[DFT-r2SCAN] a-In-Zn-O (cation ratio In:Zn = 1:5), Zn atom (with a share of the trapped electrons; neighbours O at 1.92, 2.01 and 2.01 Å; nearest metal In at 2.52 Å; 1.91 Å from the defect) at an O vacancy with one H 3.5 Å away (charge -1; as H on metal; the missing O was bonded to 1 In and 3 Zn; the metals nearest to the vacant site are In at 1.6 Å, Zn at 1.9 Å, Zn at 2.6 Å, Zn at 2.6 Å and Zn at 3.0 Å) (remark: a learned potential made the glass; metals trap two of the electrons, and in HSE06 such forms are almost never as stable as charge +1; includes a lasting rearrangement of the glass): increase in s-electron count within the atomic sphere relative to the same atom without the defect = 0.06
[DFT-r2SCAN] melt-quenched amorphous InGaZnO4 (quench rate 270 K/ps), In atom (with a share of the trapped electrons; neighbours O at 2.15, 2.22 and 2.33 Å; nearest metal Zn at 3.01 Å; 2.03 Å from the defect) at an O vacancy with one H 4.0 Å away (charge -1; as H on metal; the missing O was bonded to 2 In and 1 Ga; the metals nearest to the vacant site are Zn at 1.7 Å, In at 2.0 Å, In at 2.5 Å, Zn at 3.0 Å and Ga at 3.5 Å) (remark: a learned potential made the glass; it may ionize in a larger cell; metals trap two of the electrons, and in HSE06 such forms are almost never as stable as charge +1): increase in s-electron count within the atomic sphere relative to the same atom without the defect = 0.20
[DFT-r2SCAN] amorphous oxide with a metal composition of In:Ga:Zn = 3:2:1, Ga atom (with a share of the trapped electrons; neighbours O at 1.88, 1.89 and 1.98 Å; nearest metal Ga at 2.54 Å; 4.27 Å from the defect) at an O vacancy holding one H (charge -1; as H on metal; the missing O was bonded to 2 In and 2 Ga; nearest metals Ga at 1.7 Å, Ga at 1.9 Å, In at 2.9 Å, In at 3.4 Å and In at 3.4 Å) (remark: a learned potential made the glass; it may ionize in a larger cell; metals trap two of the electrons, and in HSE06 such forms are almost never as stable as charge +1; includes a lasting rearrangement of the glass): increase in s-electron count within the atomic sphere relative to the same atom without the defect = 0.10
[DFT-r2SCAN] amorphous In-Ga-Zn oxide (In:Ga:Zn = 1:2:1), Ga atom (with a share of the trapped electrons; neighbours O at 1.91, 1.92 and 1.93 Å; nearest metal Ga at 2.57 Å; 1.44 Å from the defect) at an O vacancy (charge 0; the missing O was bonded to 1 In and 2 Ga; nearest metals Ga at 1.4 Å, Ga at 1.5 Å, In at 3.3 Å, In at 3.4 Å and Ga at 3.5 Å) (remark: a learned potential made the glass; includes a lasting rearrangement of the glass): increase in s-electron count within the atomic sphere relative to the same atom without the defect = 0.12
[DFT-r2SCAN] amorphous oxide with a metal composition of In:Ga:Zn = 2:1:2, In atom (with a share of the trapped electrons; neighbours O at 2.08, 2.13, 2.13 and 2.32 Å; H at 2.36 Å; nearest metal Ga at 2.78 Å; 2.23 Å from the defect) at an O vacancy with one H 2.2 Å away (charge -1; as H on metal; the missing O was bonded to 3 In and 1 Ga; the metals nearest to the vacant site are Ga at 1.6 Å, In at 2.2 Å, In at 2.5 Å, In at 2.5 Å and Ga at 3.4 Å) (remark: a learned potential made the glass; it may ionize in a larger cell; metals trap two of the electrons, and in HSE06 such forms are almost never as stable as charge +1): increase in s-electron count within the atomic sphere relative to the same atom without the defect = 0.04
[DFT-r2SCAN] Ga2O3 (amorphous), Ga atom (with a share of the trapped electrons; neighbours O at 1.82, 1.88 and 1.93 Å; nearest metal Ga at 2.43 Å; 1.99 Å from the defect) at an O vacancy holding one H (charge -1; as H on metal; the missing O was bonded to 3 Ga; nearest metals Ga at 1.9 Å, Ga at 1.9 Å, Ga at 2.0 Å, Ga at 2.6 Å and Ga at 3.2 Å) (remark: a learned potential made the glass; metals trap two of the electrons): increase in s-electron count within the atomic sphere relative to the same atom without the defect = 0.12
[DFT-r2SCAN] a-Ga-Zn-O (cation ratio Ga:Zn = 1:2), Zn atom (with a share of the trapped electrons; neighbours O at 1.98, 2.04 and 2.14 Å; nearest metal Ga at 2.43 Å; 1.54 Å from the defect) at an O vacancy holding one H (charge -1; as H on metal; the missing O was bonded to 1 Ga and 2 Zn; nearest metals Zn at 1.5 Å, Ga at 1.6 Å, Zn at 1.9 Å, Ga at 3.2 Å and Zn at 3.2 Å) (remark: a learned potential made the glass; metals trap two of the electrons, and in HSE06 such forms are almost never as stable as charge +1): increase in s-electron count within the atomic sphere relative to the same atom without the defect = 0.06
[DFT-r2SCAN] a-In-Zn-O (cation ratio In:Zn = 5:1), In atom (with a share of the trapped electrons; neighbours O at 2.19, 2.25, 2.26 and 2.29 Å; nearest metal In at 2.95 Å; 4.56 Å from the defect) at an O vacancy holding one H (charge -1; as H on metal; the missing O was bonded to 3 In; nearest metals In at 1.8 Å, In at 2.1 Å, In at 2.4 Å, In at 3.4 Å and In at 3.6 Å) (remark: a learned potential made the glass; it may ionize in a larger cell; metals trap two of the electrons, and in HSE06 such forms are almost never as stable as charge +1): increase in s-electron count within the atomic sphere relative to the same atom without the defect = 0.18